Calculated properties

At the HSE06 level, InAu2SnBi (space group C2/m, #12) shows a density of states within about 0.2 eV of the Fermi level of 0.326 states/eV per atom. According to LDA, CrAsSiO (space group Pmma) has a net moment of 0.6 μB/atom. According to HSE06, HgFeRh4Al2 (space group P4/mmm, #123) has a net moment of 0.6 μB/atom. At the r2SCAN level, NbPtAg3Pd (space group P1, #1) shows a volume of 16 Å³/atom. According to r2SCAN+rVV10, In2Al6Sb5As3 (space group P3m1, #156) has a median energy of the optical transitions of 3.998 eV. According to SevenNet-l3i5 (machine-learned potential), HfSnO4 (space group P-4m2) has a volume of 12 Å³/atom. According to r2SCAN, Mg3La3Pt2Pd (space group P-62m) (-0.5% biaxial strain in the (0001) plane) has a lattice constant a of 7.665 Å, a lattice constant c of 4.164 Å, a density of 7.731 g/cm³, a mean distance to the nearest neighbour of 2.925 Å, a shortest distance from Mg to its first shell of neighbours of 2.754 Å and a longest distance from Mg to its first shell of neighbours of 3.483 Å. At the r2SCAN level, AlMn (space group P4/mmm, #123) (remark: not the ground state) shows a calculated band gap of 0.0 eV. At the TM level, HfMn3Ga8 (space group P3m1, #156) shows a net moment of 0.9 μB/atom. According to HSE06, Cd4Zn2S3Te3 (space group P3m1, #156) has a calculated band gap of 1.0 eV. According to SevenNet-0 (machine-learned potential), ScRuNiGe2 (space group I-4m2, #119) has an elastic constant C44 of 16.10 GPa, a Poisson's ratio (Hill average) of 0.426, a longitudinal speed of sound in a polycrystal of 4.620 km/s, a transverse speed of sound in a polycrystal of 1.656 km/s and an elastic Debye temperature of 221.8 K. At the PBEsol+SOC level, AsTe (space group Fm-3m, #225) (+0.5% uniaxial strain parallel to [001]) shows a density of states within about 0.2 eV of the Fermi level of 0.506 states/eV per atom, a mean Fermi velocity of 15.11 10⁵ m/s, an energy relative to the unstrained cell of 0.254 meV/atom and a uniaxial stress, positive in tension of 0.683 GPa. According to r2SCAN, CaCr2In4 (space group I4/mmm) (remark: not the ground state) has an elastic constant C13 of 23.32 GPa, an elastic constant C33 of 102.2 GPa, an elastic constant C44 of 17.21 GPa, a largest spin moment on one atom of 3.994 μB, a Poisson's ratio (Hill average) of 0.292 and a longitudinal speed of sound in a polycrystal of 3.694 km/s. According to BEEF-vdW, Ni5CuAl4 (space group P4/mmm, #123) has a lowest optical phonon at the zone centre (negative if imaginary) of 95.62 cm⁻¹. According to M11, Mg2Zn4Se5Te (space group Cm) (+2% biaxial strain in the (100) plane) has a calculated band gap of 6.8 eV. As measured, unstrained ZnSnAs2 (I-42d) has a band gap of 0.73 eV. At the HSE06 level, chalcopyrite ZnSnAs2 (space group I-42d) (-1.5% biaxial strain in the (001) plane) shows a calculated band gap of 0.7 eV. At the PET-OMat-S (machine-learned potential) level, Pd2Ni2GeSi (space group P4mm) shows a volume of 13 Å³/atom. According to PBEsol, SrMnP2 (space group I4/mmm, #139) (at 1.5 GPa) has a calculated band gap of 0.0 eV. According to r2SCAN, Tl3GaAlSb5 (space group Imm2, #44) (+1.6% (010) biaxial strain) has a density of states within about 0.2 eV of the Fermi level of 0.053 states/eV per atom, an energy relative to the unstrained cell of 4.147 meV/atom and a mean in-plane stress, positive in tension of 1.223 GPa. According to rev-vdW-DF2, ZrNAt (space group Pmmn, #59) has a hole mass (harmonic mean over directions) of 0.283 m_e, a shear modulus (Hill average) of 25.32 GPa, a Young's modulus (Hill average) of 62.38 GPa and a Poisson's ratio (Hill average) of 0.232. At the DD-r2SCANH level, C14H8Se2 (space group P21/c, #14) shows a calculated band gap of 4.2 eV. According to HSE06, CaGa2Bi2 (space group P63/mmc, #194) has an elastic constant C33 of 67.36 GPa, an elastic constant C44 of 24.76 GPa, a Poisson's ratio (Hill average) of 0.241, a longitudinal speed of sound in a polycrystal of 3.368 km/s, a transverse speed of sound in a polycrystal of 1.966 km/s and an elastic Debye temperature of 208.4 K. According to SevenNet-0 (machine-learned potential), Au4ZrS4 (space group I-42m, #121) has a volume of 25 Å³/atom. At the MS-PBEl level, 1T-niobium diselenide (-2.4% uniaxial strain parallel to [1-100]) shows a density of states within about 0.2 eV of the Fermi level of 0.550 states/eV per atom and a mean Fermi velocity of 4.923 10⁵ m/s.